DFT results

| compound | system | method | remark | nearest Al neighbour distance from the Cu solute [Å] | nearest Ru neighbour distance from the Cu solute [Å] | Bader charge of the Cu solute [e] | Voronoi volume VV of solute Cu [Å^3] |
|---|---|---|---|---|---|---|---|
| Cu substituting for Sc at the coincidence interface of Al3Sc(111) with Ru(0001) | most stable site, one solute atom per 0.87 nm², matched at 3:13 surface cells, rotated by 16.1°, Ru strained by 2.7% and 2.7% | r²SCAN | an idealized interface, with no sites tried inside the Ru | 2.50 | 2.64 | -1.31 | 14.7 |